Simulation summary

Within BEEF-vdW, tetragonal LuCu$_{2}$O$_{4}$ (I4$_{1}$/a, #88) is found to have a density of states within about 0.4 eV of the Fermi energy of 0.363 states/eV per atom, a spin polarization around the Fermi energy of 37.84 % and a maximum site-projected spin moment of 0.254 μ_B.
Within DFT (r2SCAN), In$_{Zn}$ in tetragonal Cu$_{2}$ZnGaTe$_{4}$ (I-42m, #121) (site fraction 1/4) is found to have a cell parameter a of 6.007 Å, a unit-cell edge length c of 12.15 Å, a mean dopant–neighbour distance over the 4 closest atoms of 2.799 Å and a change in average atomic volume of 1.648 %.
L12 AuCu$_{3}$(311) (Pm-3m, #221) (film thickness 5.6 Å) was studied in vdW-DF3-opt2 (remark: doubtful), where its density of states within about 0.2 eV of the Fermi energy equals 0.397 states/eV per atom.
Within SevenNet-l3i5+D3(BJ) (machine-learned potential), orthorhombic Ba$_{2}$Sr$_{3}$Au$_{2}$O$_{8}$ (Fmm2, #42) is found to have a volume of 16.3 Å^3/atom.
Within rev-vdW-DF2, orthorhombic ZrTiN (Pmmn, #59) is found to have a density of states within about 0.4 eV of the Fermi energy of 0.711 states/eV per atom.
Within OFR2, orthorhombic W$_{2}$Ru$_{2}$CoPdSi$_{6}$ (Fmm2, #42) is found to have a density of states within about 0.4 eV of the Fermi energy of 0.359 states/eV per atom.
tetragonal Rh$_{2}$In$_{2}$Sn(100) (P4/mbm, #127) (film thickness 10.6 Å) was studied in DFT (r2SCAN), where its ⟨d$_{NN}$⟩ equals 2.643 Å, its vertical distance between the film's topmost and bottommost nuclei equals 9.071 Å and its shortest nearest-neighbor distance equals 2.571 Å.
Cl$_{S}$ in NiAs-type titanium(II) sulfide (site fraction 1/18) was studied in DFT (LDA), where its density of states within about 0.4 eV of the Fermi energy equals 0.657 states/eV per atom.
Within SevenNet-l3i5 (machine-learned potential), orthorhombic ZrTi$_{2}$Co$_{3}$Cu$_{6}$ (Fmmm, #69) is found to have a transverse sound velocity v$_{t}$ of the polycrystalline aggregate of 1.736 km s⁻¹ and a Θ$_{D}$ (elastic) of 250.5 K.
Cs2Cu2Cd2Se3S (Cm) was studied in DFT (LDA), where its enthalpy of formation equals -0.67 eV per atom.
orthorhombic Pd$_{6}$AgAlGa (Fmm2, #42) was studied in DFT (r2SCAN), where its average distance from Ga to its 12 nearest neighbors equals 2.743 Å.
tetragonal Hf$_{4}$CuZn (P4/mcc, #124) was studied in DFT (PBEsol), where its enthalpy of formation equals -0.11 eV per atom.
monoclinic Zr$_{2}$Ni$_{4}$GaSb (C2/m, #12) was studied in hybrid DFT (HSE06), where its volume equals 15.0 Å^3/atom.
S$_{i}^{×}$ in monoclinic ordered Rb$_{0.5}$K$_{0.5}$SbS$_{2}$ (C2, #5) (vs. pure elements, 32 atoms/cell) was studied in hybrid DFT (HSE06) (remark: doubtful: it includes the strain energy of another functional's geometry), where its ΔE$_{f}$ equals 0.84 eV.
tetragonal Mg$_{5}$La$_{2}$Y(110) (I4/mmm, #139) (film thickness 10.3 Å) was studied in DFT (PBEsol), where its calculated energy band gap equals 0.00 eV.
Within HISS, the (100) surface of Si2CSn (Fmm2) (12.8 Å film) is found to have an ionization potential of 5.31 eV.
Within r2SCAN+D3(BJ)-ATM, a nanosheet of trigonal AlPSiS (P3m1, #156) (2-layer) (remark: doubtful) is found to have an ionization potential of 6.43 eV.
Rh5Ni (P4/mmm) was studied in SevenNet-l3i5 (machine-learned potential), where its enthalpy of formation equals 0.02 eV per atom.
V$_{Zn}^{×}$ (site 2 of 4) in monoclinic ordered Cd$_{0.5}$Zn$_{0.5}$S$_{0.875}$Te$_{0.125}$ (Pm, #6) (vs. pure elements, 32 atoms/cell) was studied in PET-OMat-S (machine-learned potential), where its ΔE$_{f}$ equals 2.66 eV.
Within DFT (r2SCAN), V$_{O}^{×}$ (site 3 of 8) in triclinic SrUSe$_{2}$O$_{8}$ (P-1, #2) (vs. pure elements, 24 atoms/cell) is found to have a ΔE$_{f}$ of 2.71 eV.
tetragonal Sr$_{2}$Pd$_{4}$P$_{3}$(100) (I-4m2, #119) (film thickness 6.3 Å) was studied in DFT (PBEsol), where its calculated energy band gap equals 0.00 eV.
orthorhombic PbZn$_{2}$CdSSe$_{3}$ (Pmm2, #25) was studied in SCAN+rVV10, where its volume equals 26.4 Å^3/atom.
Within TM, V$_{Al}^{×}$ (2-fold site) in hexagonal BaPd$_{2}$Al$_{9}$ (P6/mmm, #191) (supercell of 24 atoms) is found to have a density of states within about 0.4 eV of the Fermi energy of 0.265 states/eV per atom.
rhombohedral potassium calcium bromide(0001) (R-3, #148) (film thickness 14.3 Å) was studied in HSE12, where its ionization potential equals 8.56 eV.
monoclinic Ca$_{2}$ZnNAs (P2$_{1}$/m, #11) was studied in DFT (r2SCAN), where its average distance from Ca to its 2 nearest neighbors equals 2.472 Å.
Within hybrid DFT (HSE06), cubic SrLaCoH$_{6}$(110) (F-43m, #216) (film thickness 10.3 Å) (remark: doubtful) is found to have an ionization potential of 3.00 eV.
orthorhombic YNbN$_{2}$(100) (Pnma, #62) (film thickness 8.4 Å) was studied in DFT (r2SCAN), where its calculated energy band gap equals 0.15 eV.
Ag9Cu (P2/m) was studied in DFT (PBEsol), where its density of states within about 0.4 eV of the Fermi energy equals 0.254 states/eV per atom.
orthorhombic LaZn$_{2}$GaAl (Imm2, #44) was studied in DFT (r2SCAN), where its calculated energy band gap equals 0.00 eV.
Within hybrid DFT (HSE06), tetragonal MgBeSn$_{2}$As$_{4}$ (I-4, #82) is found to have a calculated widest gap in the density of states around E$_{F}$ of 1.262 eV and a calculated E$_{LUMO}$ − E$_{HOMO}$ of 1.262 eV.
Al$_{Pt}$ in tetragonal Hf$_{4}$PtPd (P4/mmm, #123) (site fraction 1/4) was studied in DFT (PBEsol), where its density of states within about 0.4 eV of the Fermi energy equals 0.640 states/eV per atom.
Within PET-OMAD-S (machine-learned potential), Bi$_{Te}$ in cinnabar-type cadmium(II) telluride (site fraction 1/12) is found to have a ΔE$_{sub}$ of 1.37 eV.